Computed values

formula  space group  method  field gradient Vzz (Sb) [×10²¹ V/m²]  field gradient's asymmetry (Sb)  quadrupole coupling size (Sb) [MHz]  highest NQR line (Sb) [MHz]  field gradient Vzz (O) [×10²¹ V/m²]  field gradient's asymmetry (O)
SbOBr  C2/m  r2SCAN+rVV10  -32.4  0.08  425  127  -7.85  0.32